Simulation summary

formula  symmetry  system  method  electron affinity (EA) [eV]
orthorhombic perovskite bismuth indate(110) surface  Pna21, orthorhombic  terminated by a half layer of Bi over a half layer of O, a half layer of Bi and 2 O, from the bulk band edges  HSE  1.94
Be3Se4Zn(110) surface  P-43m, cubic  terminated by Se over 2 Be, from the bulk band edges  HSE  2.90
BaBPO5  P3121  (10-10) surface, ending in half a plane of O over half a plane of O and BaP, from the bulk band edges  r²SCAN  0.77
lithium peroxide (Li2O2)  C2/m, monoclinic  (001)-oriented surface, terminated by Li over O, from the bulk band edges  r²SCAN  1.14